- Ru3Al2Si in Cmmm: linear response in r2SCAN electron-phonon coupling λ in r2SCAN 0.32
- Ti2GeC MAX phase: linear response in r2SCAN electron-phonon coupling λ in r2SCAN 0.36